Computed values

crystal	symmetry	theory	optical anisotropy Δn	RI
FeSbO4	Cmmm	HSE06, on the structure from r2SCAN+U, of the electrons alone, at long wavelengths	0.191	2.158